At the LAK ΔSCF on r2SCAN geometries level, an In atom (neighbours O at 2.05, 2.07, 2.17, 2.19, 2.34 and 2.42 Å; nearest metal Zn at 3.02 Å) in low-density amorphous InGaZnO4 (5.24 g/cm³) (defect-free, quenched sample 5) (remark: not checked against measurements; a learned potential made the glass) shows a core-level In 3d binding-energy shift (relative to its element's mean in the defect-free film) of 0.19 eV.

According to HSE06 ΔSCF on r2SCAN geometries, an In atom (with a share of the trapped electrons; neighbours O at 2.08, 2.19, 2.20 and 2.34 Å; nearest metal In at 2.81 Å; 2.25 Å from the defect) at an O vacancy (charge 0; the missing O was bonded to 4 In; nearest metals In at 2.2 Å, In at 2.2 Å, In at 2.4 Å, In at 2.4 Å and In at 3.1 Å) in a-InGaZnO (In:Ga:Zn = 4:2:3) (remark: not checked against measurements; a learned potential made the glass) has a core-level In 3d binding-energy shift (relative to its element's mean in the defect-free film) of 0.08 eV.

According to HSE06 ΔSCF on r2SCAN geometries, the metal atom (of those within 4 Å) whose 1s level changes most at an O vacancy (charge +2) in amorphous In-Zn oxide (In:Zn = 2:1) (remark: not checked against measurements; a learned potential made the glass; without the cell's charged background, about 0.2 eV higher per unit of positive charge; some sites include a lasting rearrangement of the glass) has a core-level In 3d binding-energy shift (relative to its element's mean in the defect-free film, mean over 5 sites where that is In) of 0.41 eV, a core-level In 3d binding-energy shift (relative to its element's mean in the defect-free film, lowest of 5 sites where that is In) of 0.21 eV and a core-level In 3d binding-energy shift (relative to its element's mean in the defect-free film, highest of 5 sites where that is In) of 0.53 eV.

According to r2SCAN ΔSCF, an In atom (with a share of the trapped electrons; neighbours O at 2.19, 2.20, 2.27, 2.40 and 2.57 Å; nearest metal In at 2.99 Å; 1.76 Å from the defect) at an O vacancy (charge 0; the missing O was bonded to 4 In; nearest metals In at 1.8 Å, In at 2.0 Å, In at 2.8 Å, In at 2.8 Å and In at 3.7 Å) in non-crystalline In-Zn oxide of metal composition In:Zn = 5:1 (remark: not checked against measurements; a learned potential made the glass; the structure isn't a minimum in HSE06; it may ionize in a larger cell; includes a lasting rearrangement of the glass) has a core-level In 3d binding-energy shift (relative to its element's mean in the defect-free film) of -0.28 eV.

According to r2SCAN ΔSCF, an In atom (with a share of the trapped electrons; neighbours O at 2.09, 2.14, 2.26 and 2.62 Å; nearest metal Ga at 2.63 Å; 2.09 Å from the defect) at an O vacancy holding one H (charge -1; as H on metal; the missing O was bonded to 2 In, 1 Ga and 1 Zn; nearest metals In at 2.1 Å, Zn at 2.1 Å, Ga at 2.1 Å, In at 2.2 Å and Zn at 3.3 Å) in a-InGaZnO (In:Ga:Zn = 2:1:3) (remark: not checked against measurements; a learned potential made the glass; metals trap two of the electrons, and in HSE06 such forms are almost never as stable as charge +1; includes a lasting rearrangement of the glass; without the cell's charged background, about 0.2 eV higher per unit of positive charge) has a core-level In 3d binding-energy shift (relative to its element's mean in the defect-free film) of 0.09 eV.

According to r2SCAN ΔSCF, an In atom (neighbours O at 2.09, 2.15, 2.20, 2.28 and 2.35 Å; H at 1.97 Å; nearest metal In at 3.36 Å; 1.97 Å from the defect) at an O vacancy holding one H (charge +1; as H on metal; the missing O was bonded to 4 In; nearest metals In at 2.1 Å, In at 2.1 Å, In at 2.4 Å, In at 2.5 Å and In at 3.6 Å) in non-crystalline In-Zn oxide of metal composition In:Zn = 1:1 (remark: not checked against measurements; a learned potential made the glass; without the cell's charged background, about 0.2 eV higher per unit of positive charge) has a core-level In 3d binding-energy shift (relative to its element's mean in the defect-free film) of -0.03 eV.

At the LAK ΔSCF on r2SCAN geometries level, an In atom (neighbours O at 2.03, 2.14, 2.15, 2.15 and 2.35 Å; nearest metal Zn at 3.01 Å; 2.36 Å from the defect) at an O vacancy (charge +2; the missing O was bonded to 3 In and 1 Zn; nearest metals In at 2.4 Å, In at 2.4 Å, In at 2.4 Å, Zn at 2.9 Å and In at 3.2 Å) in a-InGaZnO (In:Ga:Zn = 3:1:2) (remark: not checked against measurements; a learned potential made the glass; without the cell's charged background, about 0.2 eV higher per unit of positive charge) shows a core-level In 3d binding-energy shift (relative to its element's mean in the defect-free film) of 0.44 eV.

At the LAK ΔSCF on r2SCAN geometries level, an In atom (neighbours O at 2.03, 2.08, 2.11, 2.12 and 2.31 Å; nearest metal In at 3.19 Å; 2.42 Å from the defect) at an O vacancy (charge +2; the missing O was bonded to 4 In; nearest metals In at 2.4 Å, In at 2.5 Å, In at 2.6 Å, In at 3.1 Å and In at 3.2 Å) in non-crystalline In-Ga oxide of metal composition In:Ga = 3:1 (remark: not checked against measurements; a learned potential made the glass; includes a lasting rearrangement of the glass; without the cell's charged background, about 0.2 eV higher per unit of positive charge) shows a core-level In 3d binding-energy shift (relative to its element's mean in the defect-free film) of -0.06 eV.

At the r2SCAN ΔSCF level, an In atom (with a share of the trapped electrons; neighbours O at 2.07, 2.21, 2.24 and 2.33 Å; nearest metal In at 2.84 Å; 2.47 Å from the defect) at interstitial H (charge -1; as a hydroxyl; nearest metals In at 2.4 Å, In at 2.5 Å, In at 2.8 Å, In at 2.9 Å and In at 2.9 Å) in a-InGaZnO (In:Ga:Zn = 4:1:1) (remark: not checked against measurements; a learned potential made the glass; it may ionize in a larger cell; metals trap two of the electrons, and in HSE06 such forms are almost never as stable as charge +1; includes a lasting rearrangement of the glass; without the cell's charged background, about 0.2 eV higher per unit of positive charge) shows a core-level In 3d binding-energy shift (relative to its element's mean in the defect-free film) of -0.39 eV.

According to PBEsol ΔSCF on HSE06 geometries, an In atom (bonded to 2 O at 2.07 to 2.10 Å and 2 As at 2.65 to 2.67 Å; 0.5 Å into the In0.5Ga0.5As from the interface) in a stack of Al2O3 on cation-terminated In0.5Ga0.5As(001) (remark: atoms' shifts narrowly missed their lab check; one small model of the interface; the alloy is an ordered stand-in) has a core-level In 3d binding-energy shift (relative to the mean line inside the In0.5Ga0.5As) of 0.28 eV, an initial-state part of the In 3d shift (relative to the mean line inside the In0.5Ga0.5As) of -0.09 eV and a final-state (screening) part of the In 3d shift (relative to the mean line inside the In0.5Ga0.5As) of 0.37 eV.

At the r2SCAN ΔSCF level, an In atom (with a share of the trapped electrons; neighbours O at 2.08, 2.18, 2.20 and 2.32 Å; nearest metal Zn at 3.10 Å; 3.29 Å from the defect) at an O vacancy holding one H (charge -1; as H on metal; the missing O was bonded to 4 Zn; nearest metals Zn at 1.9 Å, Zn at 2.1 Å, Zn at 2.1 Å, Zn at 2.8 Å and Zn at 3.0 Å) in amorphous In-Ga-Zn oxide (In:Ga:Zn = 1:1:4) (remark: not checked against measurements; a learned potential made the glass; it may ionize in a larger cell; metals trap two of the electrons, and in HSE06 such forms are almost never as stable as charge +1; without the cell's charged background, about 0.2 eV higher per unit of positive charge) shows a core-level In 3d binding-energy shift (relative to its element's mean in the defect-free film) of -0.52 eV.

According to r2SCAN ΔSCF, an In atom (with a share of the trapped electrons; neighbours O at 2.10, 2.14, 2.16 and 2.32 Å; nearest metal In at 2.79 Å; 2.38 Å from the defect) at interstitial H (charge -1; as a hydroxyl; nearest metals Ga at 2.4 Å, In at 2.4 Å, Ga at 2.4 Å, In at 2.7 Å and Ga at 2.7 Å) in non-crystalline In-Ga oxide of metal composition In:Ga = 2:1 (remark: not checked against measurements; a learned potential made the glass; the structure isn't a minimum in HSE06; metals trap two of the electrons, and in HSE06 such forms are almost never as stable as charge +1; without the cell's charged background, about 0.2 eV higher per unit of positive charge) has a core-level In 3d binding-energy shift (relative to its element's mean in the defect-free film) of -0.09 eV.

At the HSE06 ΔSCF level, an In atom (bonded to 3 O at 2.06 to 2.19 Å and 1 N at 2.16 Å; bonded to the added N; 1.0 Å into the amorphous Al2O3 from the interface) at an O vacancy with added N (charge -1; 2.6 Å into the amorphous Al2O3 from the interface) in a stack of amorphous Al2O3/amorphous InGaZnO4 heterostructure (remark: atoms' shifts narrowly missed their lab check; one small model of the interface; includes a wider rearrangement of the stack) shows a core-level In 3d binding-energy shift (relative to the same atom without the defect) of 0.22 eV.

At the r2SCAN ΔSCF level, an In atom (neighbours O at 2.08, 2.16, 2.18, 2.18 and 2.28 Å; H at 1.94 Å; nearest metal Ga at 3.09 Å; 1.94 Å from the defect) at an O vacancy holding one H (charge -1; as H on metal; the missing O was bonded to 3 In and 1 Ga; nearest metals Ga at 2.0 Å, In at 2.3 Å, In at 2.3 Å, In at 2.8 Å and Zn at 3.5 Å) in a-InGaZnO (In:Ga:Zn = 3:2:1) (remark: not checked against measurements; a learned potential made the glass; it may ionize in a larger cell; metals trap two of the electrons, and in HSE06 such forms are almost never as stable as charge +1; includes a lasting rearrangement of the glass; without the cell's charged background, about 0.2 eV higher per unit of positive charge) shows a core-level In 3d binding-energy shift (relative to its element's mean in the defect-free film) of -0.19 eV.

According to HSE06 ΔSCF on r2SCAN geometries, an In atom (with a share of the trapped electrons; neighbours O at 2.11, 2.16, 2.24, 2.25 and 2.28 Å; nearest metal In at 2.91 Å; 2.39 Å from the defect) at an O vacancy holding one H (charge -1; as H on metal; the missing O was bonded to 3 In and 1 Ga; nearest metals In at 2.0 Å, Ga at 2.1 Å, In at 2.2 Å, In at 2.4 Å and Ga at 3.2 Å) in amorphous In-Ga oxide (In:Ga = 1:1) (remark: not checked against measurements; a learned potential made the glass; it may ionize in a larger cell; metals trap two of the electrons, and in HSE06 such forms are almost never as stable as charge +1; without the cell's charged background, about 0.2 eV higher per unit of positive charge) has a core-level In 3d binding-energy shift (relative to its element's mean in the defect-free film) of -0.67 eV.

According to LAK ΔSCF on r2SCAN geometries, an In atom (with a share of the trapped electrons; neighbours O at 2.12, 2.23, 2.25, 2.25 and 2.29 Å; nearest metal Zn at 3.07 Å; 2.61 Å from the defect) at interstitial H (charge -1; as a hydroxyl; nearest metals In at 2.5 Å, In at 2.6 Å, In at 2.6 Å, In at 2.7 Å and Zn at 3.4 Å) in a-InGaZnO (In:Ga:Zn = 5:1:3) (remark: not checked against measurements; a learned potential made the glass; it may ionize in a larger cell; metals trap two of the electrons, and in HSE06 such forms are almost never as stable as charge +1; includes a lasting rearrangement of the glass; without the cell's charged background, about 0.2 eV higher per unit of positive charge) has a core-level In 3d binding-energy shift (relative to its element's mean in the defect-free film) of -0.46 eV.

At the HSE06 ΔSCF on r2SCAN geometries level, an In atom (with a share of the trapped electrons; neighbours O at 2.12, 2.19, 2.27 and 2.44 Å; nearest metal Zn at 3.04 Å; 2.59 Å from the defect) at interstitial H (charge -1; as a hydroxyl; nearest metals Zn at 2.5 Å, Ga at 2.5 Å, In at 2.6 Å, Zn at 2.6 Å and Zn at 2.9 Å) in a-InGaZnO (In:Ga:Zn = 1:3:6) (remark: not checked against measurements; a learned potential made the glass; metals trap two of the electrons, and in HSE06 such forms are almost never as stable as charge +1; includes a lasting rearrangement of the glass; without the cell's charged background, about 0.2 eV higher per unit of positive charge) shows a core-level In 3d binding-energy shift (relative to its element's mean in the defect-free film) of -0.60 eV.

At the r2SCAN ΔSCF on HSE06 geometries level, an In atom (bonded to 4 O at 2.06 to 2.31 Å and 1 N at 2.13 Å; bonded to the added N; 2.4 Å into the amorphous In2O3 from the interface) at an O vacancy with added NH (charge +2; 1.3 Å into the amorphous In2O3 from the interface) in a stack of amorphous HfO2/amorphous In2O3 heterostructure (remark: atoms' shifts narrowly missed their lab check; one small model of the interface; includes a wider rearrangement of the stack) shows a core-level In 3d binding-energy shift (relative to the same atom without the defect) of 0.20 eV.

According to r2SCAN ΔSCF, an In atom (with a share of the trapped electrons; neighbours O at 2.18, 2.20, 2.26 and 2.36 Å; nearest metal Zn at 2.68 Å; 3.21 Å from the defect) at interstitial H (charge -1; as a hydroxyl; nearest metals Zn at 2.5 Å, Zn at 2.5 Å, Zn at 2.7 Å, In at 2.9 Å and Zn at 3.1 Å) in amorphous In-Zn oxide (In:Zn = 1:2) (remark: not checked against measurements; a learned potential made the glass; it may ionize in a larger cell; metals trap two of the electrons, and in HSE06 such forms are almost never as stable as charge +1; includes a lasting rearrangement of the glass; without the cell's charged background, about 0.2 eV higher per unit of positive charge) has a core-level In 3d binding-energy shift (relative to its element's mean in the defect-free film) of -0.26 eV.

At the LAK ΔSCF on r2SCAN geometries level, an In atom (with a share of the trapped electrons; neighbours O at 2.07, 2.11, 2.20, 2.23 and 2.32 Å; nearest metal In at 2.76 Å; 2.04 Å from the defect) at an O vacancy (charge 0; the missing O was bonded to 3 In; nearest metals In at 1.8 Å, In at 2.0 Å, In at 2.6 Å, Ga at 3.4 Å and Ga at 4.0 Å) in a-InGaZnO (In:Ga:Zn = 1:2:1) (remark: not checked against measurements; a learned potential made the glass; includes a lasting rearrangement of the glass) shows a core-level In 3d binding-energy shift (relative to its element's mean in the defect-free film) of -1.00 eV.

According to HSE06 ΔSCF on r2SCAN geometries, an In atom (neighbours O at 2.10, 2.11, 2.15, 2.27 and 2.34 Å; H at 1.89 Å; nearest metal Zn at 2.93 Å; 1.89 Å from the defect) at interstitial H (charge -1; as H on metal; nearest metals In at 1.9 Å, In at 1.9 Å, In at 2.4 Å, Zn at 2.7 Å and In at 3.0 Å) in a-InGaZnO (In:Ga:Zn = 10:1:1) (remark: not checked against measurements; a learned potential made the glass; usually not the lowest form at this charge; without the cell's charged background, about 0.2 eV higher per unit of positive charge) has a core-level In 3d binding-energy shift (relative to its element's mean in the defect-free film) of -0.45 eV.

According to HSE06 ΔSCF on r2SCAN geometries, an In atom (neighbours O at 2.13, 2.22, 2.25, 2.26 and 2.31 Å; H at 1.89 Å; nearest metal Zn at 3.15 Å; 1.89 Å from the defect) at interstitial H (charge -1; as H on metal; nearest metals In at 1.9 Å, In at 2.0 Å, In at 2.2 Å, Zn at 2.9 Å and In at 3.5 Å) in amorphous In-Ga-Zn oxide (In:Ga:Zn = 5:1:6) (remark: not checked against measurements; a learned potential made the glass; usually not the lowest form at this charge; includes a lasting rearrangement of the glass; without the cell's charged background, about 0.2 eV higher per unit of positive charge) has a core-level In 3d binding-energy shift (relative to its element's mean in the defect-free film) of 0.11 eV.

At the LAK ΔSCF on r2SCAN geometries level, an In atom (with a share of the trapped electrons; neighbours O at 2.13, 2.25, 2.25 and 2.27 Å; nearest metal Zn at 2.70 Å; 4.24 Å from the defect) at interstitial H (charge -1; as a hydroxyl; nearest metals Zn at 2.2 Å, Zn at 2.3 Å, In at 2.5 Å, In at 2.6 Å and In at 2.6 Å) in amorphous In-Zn oxide (In:Zn = 1:3) (remark: not checked against measurements; a learned potential made the glass; it may ionize in a larger cell; metals trap two of the electrons, and in HSE06 such forms are almost never as stable as charge +1; includes a lasting rearrangement of the glass; without the cell's charged background, about 0.2 eV higher per unit of positive charge) shows a core-level In 3d binding-energy shift (relative to its element's mean in the defect-free film) of -0.27 eV.

According to LAK ΔSCF on r2SCAN geometries, an In atom (neighbours O at 2.04, 2.09, 2.14, 2.22 and 2.27 Å; nearest metal Ga at 2.99 Å; 2.83 Å from the defect) at interstitial H (charge +1; as a hydroxyl; nearest metals In at 2.5 Å, In at 2.6 Å, Zn at 2.7 Å, In at 2.8 Å and Zn at 2.8 Å) in a-InGaZnO (In:Ga:Zn = 1:1:2) (remark: not checked against measurements; a learned potential made the glass; without the cell's charged background, about 0.2 eV higher per unit of positive charge) has a core-level In 3d binding-energy shift (relative to its element's mean in the defect-free film) of 0.26 eV.

According to LAK ΔSCF on r2SCAN geometries, an In atom (neighbours O at 2.05, 2.08, 2.16, 2.22 and 2.25 Å; nearest metal Zn at 3.02 Å; 2.57 Å from the defect) at interstitial H (charge +1; as a hydroxyl; nearest metals In at 2.6 Å, Ga at 2.6 Å, In at 2.6 Å, Ga at 2.6 Å and In at 2.9 Å) in a-InGaZnO (In:Ga:Zn = 2:1:1) (remark: not checked against measurements; a learned potential made the glass; includes a lasting rearrangement of the glass; without the cell's charged background, about 0.2 eV higher per unit of positive charge) has a core-level In 3d binding-energy shift (relative to its element's mean in the defect-free film) of -0.02 eV.

At the HSE06 ΔSCF on r2SCAN geometries level, an In atom (neighbours O at 2.15, 2.18, 2.19 and 2.42 Å; H at 1.80 Å; nearest metal In at 3.19 Å; 1.8 Å from the defect) at an O vacancy holding two H (charge +2; as one H on metal and a hydroxyl; the missing O was bonded to 4 In; nearest metals In at 2.0 Å, In at 2.3 Å, In at 2.4 Å, In at 3.0 Å and In at 3.7 Å) in amorphous In2O3 (remark: not checked against measurements; a learned potential made the glass; without the cell's charged background, about 0.2 eV higher per unit of positive charge) shows a core-level In 3d binding-energy shift (relative to its element's mean in the defect-free film) of 0.31 eV.

According to LAK ΔSCF on r2SCAN geometries, an In atom (with a share of the trapped electrons; neighbours O at 2.02, 2.08, 2.13 and 2.44 Å; nearest metal Zn at 2.72 Å; 2.02 Å from the defect) at an O vacancy (charge 0; the missing O was bonded to 1 In and 3 Zn; nearest metals Zn at 1.5 Å, Zn at 1.6 Å, In at 2.0 Å, Zn at 3.1 Å and Ga at 3.6 Å) in a-InGaZnO (In:Ga:Zn = 2:1:2) (remark: not checked against measurements; a learned potential made the glass) has a core-level In 3d binding-energy shift (relative to its element's mean in the defect-free film) of -0.21 eV.

According to LAK ΔSCF on r2SCAN geometries, an In atom (with a share of the trapped electrons; neighbours O at 2.15, 2.19, 2.27 and 2.31 Å; nearest metal In at 2.78 Å; 1.77 Å from the defect) at an O vacancy holding one H (charge -1; as H on metal; the missing O was bonded to 3 In; nearest metals In at 1.8 Å, In at 2.0 Å, In at 2.5 Å, Zn at 2.6 Å and In at 3.6 Å) in a-InGaZnO (In:Ga:Zn = 3:1:1) (remark: not checked against measurements; a learned potential made the glass; metals trap two of the electrons, and in HSE06 such forms are almost never as stable as charge +1; without the cell's charged background, about 0.2 eV higher per unit of positive charge) has a core-level In 3d binding-energy shift (relative to its element's mean in the defect-free film) of -0.28 eV.